Simulation summary

HfO2 (space group Pca2_1), substitutional N on the O site paired with substitutional F on the O site, charge +1, spin 1/2, on the O site with 3 Hf at a mean 2.10 Å and the O site with 3 Hf at a mean 2.10 Å, about C1 symmetry, nucleus: O with 3 Hf at 2.03 to 2.17 Å, 2.63 Å from the atom with the most spin by r²SCAN on HSE06 geometries (remark: the electron may be partly the host's own) -> quadrupole coupling eQVzz/h of ¹⁷O 1.71 MHz, net spin on the atom (in its Voronoi cell) 0.051 electrons
near-interface indium vacancy at the Al2O3/In0.5Ga0.5As(001) interface with cation termination, 6.4 Å into the In0.5Ga0.5As from interface 2, the lower cation-terminated (001) face of In0.5Ga0.5As against Al2O3, at a site bonded to 4 As by HSE06 hybrid DFT (remark: one site in one model; the defect moves or rebonds away from this site; this method missed its lab check) -> transition level above valence band of In0.5Ga0.5As (+3/+1) 0.18 eV, transition level below conduction band of In0.5Ga0.5As (+3/+1) 0.34 eV, transition level above valence band of amorphous Al2O3 (+3/+1) 2.07 eV, transition level below conduction band of amorphous Al2O3 (+3/+1) 3.37 eV, transition level above valence band of In0.5Ga0.5As (+1/-2) 0.46 eV, transition level below conduction band of In0.5Ga0.5As (+1/-2) 0.06 eV
Be on Ni's site in amorphous Ni50Ta50, mean over sites by RPBE on r²SCAN geometries (remark: not checked against measurements; a learned potential made the glass; only 2 sites gave a value) -> substitution energy (against bulk Be and bulk Ni) 0.15 eV
bond cleavage in MoF5* forming MoF4* + F* on Si-terminated tetragonal MoSi2(112) after preadsorption of 14.5 F atoms nm⁻², slab cell with a surface area of 1.24 nm² by r²SCAN+rVV10//rev-vdW-DF2 (remark: the same calculation in rev-vdW-DF2 missed its lab check on clean surfaces' barriers; the layer has a lower arrangement that the search missed; the surface itself rearranges; counts from the reactant's rearranged layer; the top may be too high, as its layer is in a higher form than the reactant's; may include a further rebuilding of the surface; it binds differently on the clean surface) -> energy of the transition state less that on the clean surface, both relative to the gas 3.11 eV
HfO4Zr (space group Pc), substitutional Ga on the Hf site paired with substitutional C on the O site, polar orthorhombic phase, Hf and Zr in alternate (001) planes, charge -3, on the O site with 2 Hf at 2.12 to 2.24 Å and 2 Zr at 2.15 to 2.26 Å, atom: C with 1 Ga at 1.94 Å, 2 Zr at 2.15 to 2.19 Å and 1 Hf at 2.18 Å, part of the defect by r2SCAN meta-GGA -> Bader charge of C (ground state) -1.68 e
amorphous mixed oxide of indium, gallium and zinc in the atomic proportions 3:1:1, O atom (neighbours Ga at 1.82 Å (which has 4 O), In at 2.08 Å (6 O), In at 2.13 Å (5 O)), quenched sample no. 6, free of defects by r2SCAN meta-GGA (remark: not checked against measurements; a learned potential made the glass) -> initial-state O 1s binding-energy shift (relative to its element's mean in the defect-free film) -0.19 eV
the reaction Si3H8* → SiH3SiH2* + SiH3* on Si-terminated IrSi(011) (axes b < a < c) precovered with 2.5 CH2CHCH2 per nm², 1.57 nm² cell by optB88-vdW//rev-vdW-DF2 (remark: the same calculation in rev-vdW-DF2 missed its lab check on clean surfaces' barriers; the layer rearranges into a higher form than its reference, and a lower one may exist; the path may rise further; only an estimate, as no saddle converged; further bonds break past the saddle) -> reverse activation barrier from the separately adsorbed products 3.68 eV, energy of the transition state relative to the gas-phase reactant 0.48 eV
amorphous ternary oxide containing gallium and zinc in a mole ratio of 1 to 5, O atom (bonded to 5 Zn at 1.99 to 2.34 Å), quenched sample no. 5, free of defects by r2SCAN meta-GGA (remark: such values missed their lab check; a learned potential made the glass) -> quadrupole coupling C_Q of ¹⁷O -1.17 MHz, field-gradient asymmetry η 0.36
a single Mn adatom on Cu(111) under 3% of biaxial tension by r²SCAN+rVV10 (remark: not checked against measurements) -> hopping diffusion barrier in the easiest direction 0.030 eV
intergranular diffusion of H along the Σ5 (210)[001] symmetrical tilt boundary in fcc Au by RPBE (remark: the same calculation in r2SCAN missed its lab check) -> activation energy including any defect formation (along [001]) 0.19 eV, activation energy including any defect formation (along [1-20]) 0.20 eV, activation energy in the easiest direction minus the bulk's 0.05 eV, activation energy in the easiest direction minus the bulk's, plus the segregation energy -0.29 eV
H-capped Si0.5Ge0.5(100)-(2×1) surface (one H per dimer atom) to which 6.5 O per nm² have been added, recoil ejection of SiHO2 from the surface, kick along the outward normal to the group SiHO2 as a whole with ligands that it shared with its neighbours, which has 1 Si-O, 1 O-Ge and 1 O-Si bonds to the surface and whose Si lies 1.21 Å below the highest atom, 1.22 nm² cell at 0 K by r²SCAN molecular dynamics (remark: not checked against measurements; the threshold for a recoil of one of its atoms alone could be quite different) -> threshold recoil energy 15.4 eV, ratio of the threshold recoil energy to the frozen-atom removal energy 1.26
alpha-Al2O3 (space group R-3c), O vacancy paired with substitutional F on the O site, total spin moment of 0 μB in the +3 charge state and 1 μB in the +2 charge state, with a metastable structure in the +3 charge state by DD-r²SCAN (remark: the pair isn't bound at some charges; such barriers missed their lab check, and real ones can be far lower) -> classical capture barrier from the configuration-coordinate curves (hole capture at charge +2) 0.98 eV, Marcus capture barrier (hole capture at charge +2) 0.91 eV
B1 MgO, H interstitial paired with substitutional Ga on the Mg site, charge -1, spin 1/2, about C3v symmetry, nucleus: Mg with 6 O at 2.01 to 2.12 Å, 4.29 Å from the atom with the most spin, mean of 3 alike by r²SCAN on HSE06 geometries (remark: this charge is never the stable one; the isotropic part lacks core polarization) -> isotropic ²⁵Mg hyperfine coupling a -7.44 MHz, axial ²⁵Mg hyperfine coupling b (A∥ = a + 2b) -0.41 MHz
one O2 molecule on monolayer h-BN (free-standing) with a triangular 9-atom pore formed by removing six B and three N, one H per rim atom on all 9 rim atoms, at the physisorption minimum by HSE06-D3(BJ) on r²SCAN+rVV10 geometries -> net spin moment 2 μB, calculated gap between the filled and empty levels at Γ (in a periodic sheet of 96 atoms) 2.18 eV
amorphous ternary oxide containing indium and gallium in a mole ratio of 1 to 2, O atom (bonded to 2 In and 2 Ga; 2.91 Å from the defect) at an O vacancy (charge 0; the missing O was bonded to 3 Ga; nearest metals Ga at 1.5 Å, Ga at 1.5 Å, Ga at 2.4 Å, Ga at 3.0 Å and Ga at 3.0 Å) by HSE06 on r²SCAN geometries (remark: such values missed their lab check; a learned potential made the glass) -> quadrupole coupling C_Q of ¹⁷O 3.59 MHz
normal As–As bond in the vicinity of the GaAs(001)/Al2O3 interface (GaAs with As termination), 1.5 Å into the GaAs from interface 2, the lower As-terminated (001) face of GaAs against Al2O3, total charge 0, reaction: among the atoms of As-As + H2, a step that breaks As-As, As-H, As-H, O-Al and Al-H and forms As-H, As-H and As-H by r2SCAN meta-GGA (remark: one path at one site in one model; not checked against measurements) -> energy of the initial state relative to the neutral site alone and H2 in the gas 0.15 eV, energy of the final state relative to the neutral site alone and H2 in the gas -0.17 eV
reaction Ni(iPr-dad)2(g) + 4 H2(g) → Ni(s) + 2 CH3CHCH2(g) + 4 HCN(g) + 6 CH4(g), iPr-dad: 1,4-diisopropyl-1,4-diazabutadiene by r²SCAN+rVV10//rev-vdW-DF2 (remark: this method missed its lab check, putting depositions too far uphill) -> electronic reaction energy 2.80 eV, reaction free energy with each gas at 1 bar (200 °C) -3.37 eV, reaction free energy with each gas at 1 bar (300 °C) -4.62 eV, reaction free energy with each gas at 1 bar (400 °C) -5.83 eV
amorphous ternary oxide containing indium and gallium in a mole ratio of 1 to 1, O atom (bonded to 3 Ga; 3.69 Å from the defect) at interstitial H (charge -1; as H on metal; nearest metals Ga at 1.7 Å, Ga at 2.0 Å, In at 3.1 Å, In at 3.1 Å and In at 3.3 Å) by r2SCAN meta-GGA (remark: not checked against measurements; a learned potential made the glass; usually not the lowest form at this charge; without the cell's charged background, about 0.2 eV higher per unit of positive charge; with the core hole its sign may differ) -> initial-state O 1s binding-energy shift (relative to its element's mean in the defect-free film) 0.21 eV, initial-state O 1s binding-energy shift (relative to the same atom without the defect) -0.53 eV
ZB AsGa, substitutional Se on the As site paired with substitutional N on the As site, charge 0, spin 1/2, about Cs symmetry, nucleus: Ga with 1 N at 2.07 Å and 3 As at 2.49 to 2.50 Å, 3.29 Å from the atom with the most spin by HSE06 hybrid DFT (remark: this charge is never the stable one; the cell is far too small for this state; rough, as it's sensitive to the k-mesh; the isotropic part lacks core polarization) -> principal ⁶⁹Ga hyperfine value (smallest in size) 152 MHz, principal ⁶⁹Ga hyperfine value (middle in size) 152 MHz, principal ⁶⁹Ga hyperfine value (largest in size) 167 MHz
Co adatom on monolayer WS2, biaxial tensile strain ε = 1.5%, single-adatom limit by r²SCAN+rVV10 -> distance to the nearest S atom (at its lowest site) 2.10 Å, height above the clean surface's outermost atom (at its lowest site) 0.96 Å, Bader charge (at its lowest site) 0.50 e, magnitude of its Hirshfeld spin moment (at its lowest site) 1.15 μB
dissociation of adsorbed Cu(CF3C(O)CC(CF3)O) into adsorbed Cu and adsorbed CF3C(O)CC(CF3)O on Al/Cu-terminated θ-CuAl2(101) by rev-vdW-DF2 (remark: this method puts whole depositions too far uphill) -> reaction energy (each species adsorbed separately) -0.24 eV
amorphous mixed oxide of indium, gallium and zinc in the atomic proportions 1:4:1, O atom (bonded to 1 In, 2 Ga and 1 Zn at 1.98 to 2.22 Å), quenched sample no. 4, free of defects by r2SCAN meta-GGA (remark: such values missed their lab check; a learned potential made the glass) -> quadrupole coupling C_Q of ¹⁷O 3.29 MHz, field-gradient asymmetry η 0.67
MgF2(110), reaction Mg(SCH3)* + F* + CH3SH(g) → Mg(SCH3)2* + HF(g) at a top Mg atom (originally bonded to 5 F), 1.58 nm² cell by HSE06-D3(BJ)//r²SCAN+rVV10 (remark: not checked against measurements; a state may be metastable) -> reaction energy of the ligand's uptake 1.19 eV
InSb (F-43m) with Mg replacing 1.56% of the In atoms (2.3×10²⁰ cm⁻³), non-SOC calculation, ordered array of charge-neutral dopants, undoped r2SCAN+rVV10 cell parameters by TASK on r²SCAN geometries (remark: the same calculation in HSE06 missed its lab check) -> rise of the absorption edge (undoped host with as many holes in rigid bands) 0.271 eV, optical effective mass (undoped host with as many holes in rigid bands) 0.352 m_e, unscreened plasma energy (undoped host with as many holes in rigid bands) 0.939 eV
reaction Mo(CH2CHCH2)Cp(CO)2* → Mo(CH2CHCH2)(CO)2* + (Cp)* on Mo(110) precovered with 4.6 O per nm², slab cell with a surface area of 1.75 nm² by r²SCAN+rVV10//rev-vdW-DF2 (remark: the same calculation in rev-vdW-DF2 missed its lab check on clean surfaces' barriers; the barrier may be too high, as the path starts above the reactants' lowest state; any barrier to entering the layer is left out; DFT didn't follow the whole path) -> energy of the transition state relative to the gas-phase reactant -3.01 eV
w-ZnO:Cd with Cd at 8.33% of cation sites, single-domain (0001) epitaxial film, +2% biaxial strain, alloy modeled by one Zn44Cd4O48 SQS by r²SCAN+rVV10 (remark: this method missed its lab check) -> piezoelectric constant d33,f of a clamped film (along its normal) 10.04 pm/V
Ge (Fd-3m) with Be on 1.56% of the Ge sites (6.8×10²⁰ cm⁻³), periodic array of neutral dopants, at the undoped r2SCAN lattice, no spin-orbit coupling, conduction band edge taken at L by LAK on r²SCAN geometries (remark: not checked against measurements) -> shift on doping of the lowest level into which the conduction band edge splits 0.067 eV, spectral weight of the lowest level into which the conduction band edge splits 86 %, shift on doping of the second-lowest level into which the conduction band edge splits 0.290 eV, spectral weight of the second-lowest level into which the conduction band edge splits 11 %
CSi (space group F-43m), undissociated screw dislocation with interstitial Li at its core,, Burgers vector 1/2⟨110⟩, line along ⟨110⟩, core structure: glide set, reconstructed with a double period, one defect per 12.3 Å of line by HSE06 on r²SCAN geometries (remark: the same calculation in r2SCAN missed its lab check in Si) -> binding energy to the dislocation (positive if they attract, Fermi level 0.49 eV above the valence band) 0.71 eV, binding energy to the dislocation (positive if they attract, Fermi level 2.23 eV above the valence band) 1.30 eV
α-cristobalite SiO2(101) slab bearing 4.9 single silanols (≡Si-OH) per square nanometer of surface, band of the O-H stretch of weakly hydrogen-bonded OH bonded to Hf and Si (one mode per cell) at the reacting site after the step O-HfCl3* + tBuOH → O-HfCl2(OtBu)* + HCl (earlier: HfCl4 binds at O-H and loses Cl as HCl), 1.6 nm² per periodic cell by GGA-PBEsol (remark: the product may have lower forms) -> mean length of the stretching bonds 0.989 Å
Al3N4Y (space group Cm), substitutional Ba on the Al site, alloy with ordered site occupancy, 2a crystallographic site with 4 adjacent nitrogen atoms, 1.96 Å away on average by r2SCAN meta-GGA -> Bader charge of the Ba atom (defect charge -1) 1.30 e
Si(100)-(2×1) with the dangling bond of each dimer atom saturated by H, band of the antisymmetric Si-O stretch of O bonded to C and Si (mixed with the O-C stretch of CH3 bonded to O; one mode per cell) at the reacting site after the step Si-H* + SiPh(OMe)3 → Si-SiPh(OMe)2* + MeOH, 1.2 nm² per periodic cell by rev-vdW-DF2 (remark: not checked against measurements; the product may have lower forms) -> infrared intensity (per cell, field normal to the surface) 11 km/mol
2-atom magnesium cluster supported on clean CoSi2(111) with Si-Co-Si trilayer termination, lowest-energy isomer identified, without surface reaction by r²SCAN+rVV10 (remark: this method missed its lab check) -> binding energy per atom against isolated adatoms (positive if bound) -0.17 eV, energy to detach one atom as an isolated adatom -0.35 eV, energy per atom relative to the bulk metal -1.22 eV, binding energy per atom against free atoms (positive if bound) 3.04 eV